1. monoclinic ZrTiO₄ (zirconium titanate) (C2/m), (100) facet, 10.1 Å thick film: DFT-PBEsol E_surf 1.19 J/m^2
2. L12 PtNi3 (Pm-3m), (111) surface, 8.3 Å film: DFT-PBE (remark: doubtful: it includes the strain energy of another functional's geometry) E_surf 1.70 J/m^2
3. monoclinic Ni₄Co (C2/m), (001) facet, 15.7 Å thick film: WC (remark: doubtful: it includes the strain energy of another functional's geometry) E_surf 3.01 J/m^2
4. orthorhombic MoTi₃N₂ (Imm2), (010) facet, 8.3 Å thick film: optB88-vdW (remark: doubtful: it includes the strain energy of another functional's geometry) E_surf 2.11 J/m^2
5. orthorhombic Al₂CuIr (Cmme), (110) facet, 8.7 Å thick film: DFT-r2SCAN E_surf 1.77 J/m^2
6. orthorhombic platinum silicide, (001) facet, 9.0 Å thick film: PW91 E_surf 1.54 J/m^2
7. B1 silver bromide, (001) facet, 14.6 Å thick film: PBE+D3(BJ) E_surf 0.34 J/m^2
8. PbSbO2Br (I4mm), (100) surface, 3.9 Å film: DFT-PBE E_surf 0.23 J/m^2
9. B3 aluminum phosphide, (110) facet, 15.6 Å thick film: TPSS (remark: doubtful: it includes the strain energy of another functional's geometry) E_surf 0.92 J/m^2
10. LaMn2Ge2 (I4/mmm), (101) surface, 11.4 Å film: DFT-PBE E_surf 1.34 J/m^2
11. CuPt-ordered GaInP₂, (11-20) facet, 4.0 Å thick film: DFT-r2SCAN E_surf 0.59 J/m^2
12. omega-titanium, (0001) facet, 9.3 Å thick film: DFT-PBEsol E_surf 2.06 J/m^2 [experimental value: Ti (phase not stated): mean surface energy = 1.7 J/m² (high temperature, printed temperature unit doubtful)]
13. tetragonal NiCoSi₄ (I4₁/amd), (110) facet, 7.6 Å thick film: DFT (LDA) E_surf 1.91 J/m^2
14. orthorhombic AlGaN₂ (Pmn2₁), (100) facet, 7.9 Å thick film: PET-OMat-S (machine-learned potential) E_surf 1.97 J/m^2
15. tetragonal HfCo₂Si₂ (I4/mmm), (100) facet, 7.4 Å thick film: DFT-PBE E_surf 2.71 J/m^2
16. griceite (lithium fluoride), (001) facet, 10.0 Å thick film: PET-OMAD-S+D3(BJ) (machine-learned potential) E_surf 0.72 J/m^2 [experimental value: LiF (Fm-3m): surface energy = 0.34 J/m² (experimental)]
17. Ti2CN (P-3m1), (10-10) surface, 7.8 Å film: MACE-MPA-0 (machine-learned potential) E_surf 2.74 J/m^2
18. tetragonal TiHfN₂ (P4/nmm), (100) facet, 7.8 Å thick film: DFT-PBE E_surf 2.59 J/m^2
19. orthorhombic TiSi (titanium monosilicide) (Cmmm), (100) facet, 14.5 Å thick film: PW91 (remark: doubtful: it includes the strain energy of another functional's geometry) E_surf 1.44 J/m^2
20. CoPdO₂ delafossite, (10-10) facet, 5.0 Å thick film: CHGNet 0.3.0 (machine-learned potential) E_surf 0.74 J/m^2
21. orthorhombic CuGaS₂ (copper gallium sulfide) (Pmn2₁), (100) facet, 7.5 Å thick film: PBE+D3 (remark: doubtful: it includes the strain energy of another functional's geometry) E_surf 0.56 J/m^2
22. rhombohedral Zr₂CN (R-3m), (11-20) facet, 9.8 Å thick film: DFT-PBEsol E_surf 3.26 J/m^2
23. tetragonal IrO₂ (iridium oxide) (P4₂/mnm), (100) facet, 11.4 Å thick film: DFT-PBE E_surf 1.90 J/m^2
24. hieratite (potassium hexafluorosilicate), (110) facet, 8.6 Å thick film: DFT-PBE (remark: doubtful: it includes the strain energy of another functional's geometry) E_surf 0.17 J/m^2